With HSE06, we obtain for YbSe2 (ytterbium selenide) (space group I4/mcm, no. 140) (temperature: 300) a κL along the highest-κL direction (BTE, HSE06, 300 K) of 2.64 W/(m K), a κL,avg (300 K, isotopically pure, BTE, HSE06) of 2.57 W/(m K), a fraction of the scattering of heat-carrying phonons arising from four-phonon (4ph) processes in an HSE06 Boltzmann transport calculation at room temperature of 7.9 %, a mean free path above which phonons carry half of the heat at room temperature (Boltzmann transport, HSE06) of 13.2 nm, a lattice contribution to the a-axis thermal conductivity at room temperature (HSE06 + BTE) of 2.64 W/(m K) and a κ_lat along the b axis at room temperature from the phonon Boltzmann equation in HSE06 of 2.64 W/(m K).

With HSE06, we obtain for MgZrN2 (magnesium zirconium nitride) (space group R-3m, no. 166) a κL along the highest-κL direction (BTE, HSE06, 300 K) of 19.39 W/(m K).

Calculations on ScAsS (space group Pnma, no. 62) (temperature: 300) with HSE06 (remark: k-mesh untested) yield a κL along the highest-κL direction (BTE, HSE06, 300 K) of 7.57 W/(m K), a κL,avg (300 K, isotopically pure, BTE, HSE06) of 4.64 W/(m K), a lattice contribution to the a-axis thermal conductivity at room temperature (HSE06 + BTE) of 4.19 W/(m K), a κ_lat along the b axis at room temperature from the phonon Boltzmann equation in HSE06 of 7.57 W/(m K) and a c-axis lattice thermal conductivity at room temperature from the Boltzmann transport equation with HSE06 of 2.09 W/(m K).

With HSE06, we obtain for Cd2ZnSe2S (space group Cmc2_1, no. 36) a κL along the highest-κL direction (BTE, HSE06, 300 K) of 6.43 W/(m K).

With HSE06, we obtain for BeB2C2 (space group Pmmn, no. 59) (temperature: 300) a κL along the highest-κL direction (BTE, HSE06, 300 K) of 185.41 W/(m K), a κL,avg (300 K, isotopically pure, BTE, HSE06) of 148.07 W/(m K), a fraction of the scattering of heat-carrying phonons arising from four-phonon (4ph) processes in an HSE06 Boltzmann transport calculation at room temperature of 3.2 %, a mean free path above which phonons carry half of the heat at room temperature (Boltzmann transport, HSE06) of 200.7 nm, a lattice contribution to the a-axis thermal conductivity at room temperature (HSE06 + BTE) of 185.41 W/(m K) and a κ_lat along the b axis at room temperature from the phonon Boltzmann equation in HSE06 of 47.73 W/(m K).

Calculations on AgBSeS (space group Cc, no. 9) with HSE06 yield a κL along the highest-κL direction (BTE, HSE06, 300 K) of 1.71 W/(m K).

Calculations on MgCd3Se4 (space group I-42m) (temperature: 300) with HSE06 yield a κL along the highest-κL direction (BTE, HSE06, 300 K) of 6.00 W/(m K), a κL,avg (300 K, isotopically pure, BTE, HSE06) of 6.08 W/(m K), a fraction of the scattering of heat-carrying phonons arising from four-phonon (4ph) processes in an HSE06 Boltzmann transport calculation at room temperature of 17.0 %, a mean free path above which phonons carry half of the heat at room temperature (Boltzmann transport, HSE06) of 186.6 nm, a lattice contribution to the a-axis thermal conductivity at room temperature (HSE06 + BTE) of 6.00 W/(m K) and a κ_lat along the b axis at room temperature from the phonon Boltzmann equation in HSE06 of 6.00 W/(m K).

Calculations on orthorhombic CaTiO3 (space group Pnma, no. 62) with HSE06 yield a κL along the highest-κL direction (BTE, HSE06, 300 K) of 3.19 W/(m K).

With HSE06, we obtain for Mg2VN3 (space group Cmc21) (temperature: 300) a κL along the highest-κL direction (BTE, HSE06, 300 K) of 36.60 W/(m K), a κL,avg (300 K, isotopically pure, BTE, HSE06) of 34.85 W/(m K), a fraction of the scattering of heat-carrying phonons arising from four-phonon (4ph) processes in an HSE06 Boltzmann transport calculation at room temperature of 3.1 %, a mean free path above which phonons carry half of the heat at room temperature (Boltzmann transport, HSE06) of 86.5 nm, a lattice contribution to the a-axis thermal conductivity at room temperature (HSE06 + BTE) of 29.67 W/(m K) and a κ_lat along the b axis at room temperature from the phonon Boltzmann equation in HSE06 of 35.36 W/(m K).

Calculations on MgCdZn2S4 (space group I-42m) (temperature: 300) with HSE06 yield a κL along the highest-κL direction (BTE, HSE06, 300 K) of 11.91 W/(m K), a κL,avg (300 K, isotopically pure, BTE, HSE06) of 12.18 W/(m K), a fraction of the scattering of heat-carrying phonons arising from four-phonon (4ph) processes in an HSE06 Boltzmann transport calculation at room temperature of 11.9 %, a mean free path above which phonons carry half of the heat at room temperature (Boltzmann transport, HSE06) of 232.8 nm, a lattice contribution to the a-axis thermal conductivity at room temperature (HSE06 + BTE) of 11.91 W/(m K) and a κ_lat along the b axis at room temperature from the phonon Boltzmann equation in HSE06 of 11.91 W/(m K).

Calculations on SrIn2P2 (strontium indium phosphide) (space group P6_3/mmc, no. 194) with HSE06 yield a κL along the highest-κL direction (BTE, HSE06, 300 K) of 7.70 W/(m K).

Calculations on LaAuO3 (lanthanum gold oxide) (space group Pbcm, no. 57) with HSE06 yield a κL along the highest-κL direction (BTE, HSE06, 300 K) of 10.24 W/(m K).

Calculations on Y3GaO6 (yttrium gallium oxide) (space group Cmc2_1, no. 36) (temperature: 300) with HSE06 yield a κL along the highest-κL direction (BTE, HSE06, 300 K) of 6.17 W/(m K), a κL,avg (300 K, isotopically pure, BTE, HSE06) of 4.79 W/(m K), a fraction of the scattering of heat-carrying phonons arising from four-phonon (4ph) processes in an HSE06 Boltzmann transport calculation at room temperature of 5.8 %, a mean free path above which phonons carry half of the heat at room temperature (Boltzmann transport, HSE06) of 36.4 nm, a lattice contribution to the a-axis thermal conductivity at room temperature (HSE06 + BTE) of 4.69 W/(m K) and a κ_lat along the b axis at room temperature from the phonon Boltzmann equation in HSE06 of 3.50 W/(m K).

With HSE06, we obtain for K2NiF4-type Sr2TiO4 a κL along the highest-κL direction (BTE, HSE06, 300 K) of 6.25 W/(m K).

Calculations on 3R-CuInO2 with HSE06 yield a κL along the highest-κL direction (BTE, HSE06, 300 K) of 41.89 W/(m K).

In the lab, SrO (Fm-3m) shows a thermal conductivity of 0.12 W/(cm K) (rocksalt, 298 K). Calculations on rock-salt SrO (space group Fm-3m, no. 225) (temperature: 300) with HSE06 yield a κL along the highest-κL direction (BTE, HSE06, 300 K) of 11.64 W/(m K), a κL,avg (300 K, isotopically pure, BTE, HSE06) of 11.68 W/(m K), a fraction of the scattering of heat-carrying phonons arising from four-phonon (4ph) processes in an HSE06 Boltzmann transport calculation at room temperature of 12.4 %, a mean free path above which phonons carry half of the heat at room temperature (Boltzmann transport, HSE06) of 70.2 nm, a lattice contribution to the a-axis thermal conductivity at room temperature (HSE06 + BTE) of 11.64 W/(m K) and a κ_lat along the b axis at room temperature from the phonon Boltzmann equation in HSE06 of 11.64 W/(m K).

Calculations on Sc2SiS (space group R-3m, no. 166) (temperature: 300) with HSE06 (remark: without scattering by electrons; metallic, and in good metals electrons carry most of the heat; the lattice part leaves out scattering by electrons, so may be too high) yield a κL along the highest-κL direction (BTE, HSE06, 300 K) of 14.71 W/(m K), a κL,avg (300 K, isotopically pure, BTE, HSE06) of 14.65 W/(m K), a lattice contribution to the a-axis thermal conductivity at room temperature (HSE06 + BTE) of 14.35 W/(m K), a κ_lat along the b axis at room temperature from the phonon Boltzmann equation in HSE06 of 14.35 W/(m K) and a c-axis lattice thermal conductivity at room temperature from the Boltzmann transport equation with HSE06 of 14.71 W/(m K).

With HSE06, we obtain for BaMn2O(AsO4)2 (space group C2, no. 5) (temperature: 300) (remark: without scattering by spins) a κL along the highest-κL direction (BTE, HSE06, 300 K) of 3.66 W/(m K), a κL,avg (300 K, isotopically pure, BTE, HSE06) of 2.55 W/(m K), a lattice contribution to the a-axis thermal conductivity at room temperature (HSE06 + BTE) of 3.63 W/(m K), a κ_lat along the b axis at room temperature from the phonon Boltzmann equation in HSE06 of 2.54 W/(m K) and a c-axis lattice thermal conductivity at room temperature from the Boltzmann transport equation with HSE06 of 1.51 W/(m K).

With HSE06, we obtain for La2SnO5 (space group Pnma) (temperature: 300) a κL along the highest-κL direction (BTE, HSE06, 300 K) of 7.89 W/(m K), a κL,avg (300 K, isotopically pure, BTE, HSE06) of 5.09 W/(m K), a fraction of the scattering of heat-carrying phonons arising from four-phonon (4ph) processes in an HSE06 Boltzmann transport calculation at room temperature of 4.9 %, a mean free path above which phonons carry half of the heat at room temperature (Boltzmann transport, HSE06) of 68.2 nm, a lattice contribution to the a-axis thermal conductivity at room temperature (HSE06 + BTE) of 3.75 W/(m K) and a κ_lat along the b axis at room temperature from the phonon Boltzmann equation in HSE06 of 7.89 W/(m K).

With HSE06, we obtain for CuInSiS4 (space group I-4, no. 82) (temperature: 300) a κL along the highest-κL direction (BTE, HSE06, 300 K) of 9.08 W/(m K), a κL,avg (300 K, isotopically pure, BTE, HSE06) of 7.46 W/(m K), a fraction of the scattering of heat-carrying phonons arising from four-phonon (4ph) processes in an HSE06 Boltzmann transport calculation at room temperature of 17.9 %, a mean free path above which phonons carry half of the heat at room temperature (Boltzmann transport, HSE06) of 158.9 nm, a lattice contribution to the a-axis thermal conductivity at room temperature (HSE06 + BTE) of 6.59 W/(m K) and a κ_lat along the b axis at room temperature from the phonon Boltzmann equation in HSE06 of 6.59 W/(m K).

With HSE06, we obtain for perovskite SrBiO3 a κL along the highest-κL direction (BTE, HSE06, 300 K) of 1.83 W/(m K).

With HSE06, we obtain for Al4CO4 (space group Cmc2_1, no. 36) a κL along the highest-κL direction (BTE, HSE06, 300 K) of 60.58 W/(m K).

Calculations on MnGa2S4 (space group I-4) (temperature: 300) with HSE06 (remark: without scattering by spins) yield a κL along the highest-κL direction (BTE, HSE06, 300 K) of 14.79 W/(m K), a κL,avg (300 K, isotopically pure, BTE, HSE06) of 11.94 W/(m K), a lattice contribution to the a-axis thermal conductivity at room temperature (HSE06 + BTE) of 10.31 W/(m K), a κ_lat along the b axis at room temperature from the phonon Boltzmann equation in HSE06 of 10.31 W/(m K) and a c-axis lattice thermal conductivity at room temperature from the Boltzmann transport equation with HSE06 of 14.79 W/(m K).

Calculations on mullite-type Bi2Al4O9 (temperature: 300) with HSE06 yield a κL along the highest-κL direction (BTE, HSE06, 300 K) of 9.52 W/(m K), a κL,avg (300 K, isotopically pure, BTE, HSE06) of 8.86 W/(m K), a fraction of the scattering of heat-carrying phonons arising from four-phonon (4ph) processes in an HSE06 Boltzmann transport calculation at room temperature of 4.3 %, a mean free path above which phonons carry half of the heat at room temperature (Boltzmann transport, HSE06) of 111.0 nm, a lattice contribution to the a-axis thermal conductivity at room temperature (HSE06 + BTE) of 7.92 W/(m K) and a κ_lat along the b axis at room temperature from the phonon Boltzmann equation in HSE06 of 9.05 W/(m K).